RPBE at r²SCAN's lattice gives the N-N pair (N$_{i}$–N$_{i}$) in 4H-SiC (4H polytype, charge 0, C1 symmetry, local vibrational mode: the 3rd highest of 5 found about its light atoms) a harmonic vibrational frequency of 1060 cm⁻¹.
r²SCAN+rVV10 predicts that the reaction GeCl4(g) → GeCl3* + Cl* (dissociative adsorption) at the two atoms of one dimer (bare Ge and bare Ge) on otherwise H-terminated Si(001)-(2×1) (in-plane supercell area 2.36 nm²) has a zero-point energy correction to the activation energy from the adsorbed state of -0.01 eV, a difference in zero-point energy between the transition state and the separated reactants of 0.00 eV, a ΔZPE_ads before reaction of 0.01 eV and a change in zero-point energy from the separated reactants to the product of 0.02 eV.
a collision-limit estimate on CCSD(T)//PBE0-D3(BJ) gives the gas-phase reaction Ti(SH)4 → Ti(SH)3 + SH (remark: not checked against measurements) a log10 of an upper bound on the high-pressure rate constant in s⁻¹ at 200 °C of -14.9, a log10 of an upper bound on the high-pressure rate constant in s⁻¹ at 300 °C of -9.0 and a log10 of an upper bound on the high-pressure rate constant in s⁻¹ at 400 °C of -4.9.
PBE0-D3(BJ)//ωB97X-D3(BJ) predicts that O atom loss from gaseous ReO$_3$(OH) to form ReO$_2$(OH) (remark: not checked against measurements) has a BDE at 0 K of 5.90 eV.
r²SCAN-D4//ωB97X-D3(BJ) predicts that the gas-phase dissociative ionization e⁻ + InCl(OH) → InCl + OH⁺ + 2 e⁻ (remark: not checked against measurements) has an E$_{th}$ (thermochemical, 0 K) of 14.74 eV.
LAK on r²SCAN geometries predicts that an O atom (bonded to 4 In; 2.32 Å from the defect) at an O vacancy holding two H (charge +2; as one H on metal and a hydroxyl; the missing O was bonded to 3 In and 1 Zn; nearest metals Zn at 1.8 Å, In at 2.1 Å, In at 2.4 Å, In at 2.4 Å and Ga at 3.8 Å) in amorphous In-Ga-Zn-O (In:Ga:Zn = 2:1:1) (remark: such values missed their lab check; a learned potential made the glass) has a ¹⁷O NMR quadrupolar coupling parameter C_Q of 3.68 MHz.
r²SCAN+rVV10 predicts that an unsupported 8-cation-layer (110) slab cleaved from ferroelectric o-ZrO$_2$ (Pca21) (polarization along c, NH substituted for O on both surfaces, 3 per surface per 37 Å² cell) (remark: not checked against measurements; sensitive to the arrangement of H; the k-mesh can miss a band edge) has a bulk-based electron affinity of the surface with the higher vacuum level of 1.67 eV and an E$_{vac}$ − E$_{CBM}$(bulk) at the face with the lower vacuum level of 1.21 eV.
binary-encounter-Bethe (BEB) theory on Hartree-Fock orbitals with an ωB97M-V threshold predicts that gaseous C2H5I (name: iodoethane) (remark: not checked against measurements) has a total electron ionization cross section at 70 eV of 11.1 Å², a total electron ionization cross section at 100 eV of 10.4 Å², a total electron ionization cross section at 200 eV of 7.78 Å², a total electron ionization cross section at 500 eV of 4.38 Å² and a total electron ionization cross section at 1000 eV of 2.61 Å².